First-principles data

Within r²SCAN, a tungsten-on-indium substitution in monoclinic InGaZnO4 (P2/m, #10) (ordered cation sublattice, most stable configuration taken separately for each charge state) (remark: not checked against measurements) is found to have a transition level above valence band (+2/+1) of 1.79 eV, a pressure coefficient of the transition level's height above the valence band (+2/+1) of -20 meV/GPa and a pressure coefficient of the transition level's depth below the conduction band (+2/+1) of 39 meV/GPa.
Cu_i in amorphous Nb2O5 (average of the lowest-energy sites of the cells) was studied in r²SCAN (remark: not checked against measurements; a learned potential made the glass), where its transition level above valence band (+2/+1) equals 2.02 eV.
Al_i in amorphous MgAl2O4 (average of the lowest-energy sites of the cells) was studied in HSE06 on r2SCAN geometries (remark: not checked against measurements; a learned potential made the glass; a charge between them is left out, as it didn't stay on the guest), where its transition level above valence band (+3/+1) equals 4.14 eV.
Co_i in amorphous CaMgSi2O6 (average of the lowest-energy sites of the cells) was studied in HSE06 on r2SCAN geometries (remark: not checked against measurements; a learned potential made the glass), where its transition level above valence band (+3/+2) equals 0.88 eV, its transition level above valence band (+2/+1) equals 3.98 eV, its transition level above valence band (+1/0) equals 4.29 eV and its transition level above valence band (0/-1) equals 4.93 eV.
Within HSE, a sodium-on-niobium substitution in ferroelectric LiNbO3 (remark: the host's gap is unsure) is found to have a transition level above valence band (+1/0) of 1.78 eV, a transition level below conduction band (+1/0) of 3.45 eV, a transition level above valence band (0/-4) of 2.00 eV and a transition level below conduction band (0/-4) of 3.23 eV.
Within HSE06 + a hydrogenic model with r2SCAN's band mass, a hydrogen interstitial defect in zinc-blende InSb (remark: an unsure finite-size correction; spin-orbit coupling matters here, and is left out; this method missed its lab check) is found to have a transition level above valence band (+1/0) of 0.36 eV and a transition level below conduction band (+1/0) of 0.00 eV.
A ruthenium-on-titanium substitution in cubic SrTiO3 (Pm-3m, #221) was studied in r2SCAN with HSE06 band edges (remark: not converged with the cell's size; less sure for a partly filled d or f shell; a charge may not be stable; the host's gap is unsure), where its transition level above valence band (+4/+3) equals 0.67 eV and its transition level below conduction band (+4/+3) equals 2.66 eV.
Interstitial Ag in beta-Si3N4 (P63/m) (net spin 0 μB at charge +1 and 1 μB at charge 0) was studied in HISS (remark: this method missed its lab check), where its transition level above valence band (+1/0) equals 5.22 eV and its transition level below conduction band (+1/0) equals 1.41 eV.
Within HSE, interstitial F in Dy2O3 (Ia-3) (remark: a lower state may be missing; the host's gap may be too narrow; this method missed its lab check; 4f levels left out) is found to have a transition level above valence band (0/-1) of 0.51 eV and a transition level below conduction band (0/-1) of 4.96 eV.
an adatom of O on free-standing monolayer SnS (puckered) was studied in HSE (remark: one charge is never the lowest in HSE06 (negative U); an unsure charge correction; such values missed their lab check), where its transition level above valence band (+2/+1) equals 0.20 eV, its transition level below conduction band (+2/+1) equals 2.04 eV, its transition level relative to the vacuum level (+2/+1) equals -5.02 eV, its transition level above valence band (-1/-2) equals 1.30 eV, its transition level below conduction band (-1/-2) equals 0.93 eV and its transition level relative to the vacuum level (-1/-2) equals -3.91 eV.
A palladium-on-aluminum substitution in sapphire (Al2O3) (net magnetization 0 μB (q = +1), 1 μB (q = 0)) was studied in r²SCAN (remark: this method missed its lab check), where its transition level above valence band (+1/0) equals 2.34 eV and its transition level below conduction band (+1/0) equals 4.81 eV.
Within r2SCAN+rVV10+SOC, an extra Mo atom at an in-layer interstitial site of free-standing ML 2H-MoS2 at 2% tensile biaxial strain (remark: such values missed their lab check) is found to have a transition level above valence band (+1/0) of 0.10 eV, a transition level below conduction band (+1/0) of 1.19 eV, a transition level relative to the vacuum level (+1/0) of -5.91 eV, a transition level above valence band (0/-1) of 1.69 eV, a transition level below conduction band (0/-1) of -0.40 eV and a transition level relative to the vacuum level (0/-1) of -4.32 eV.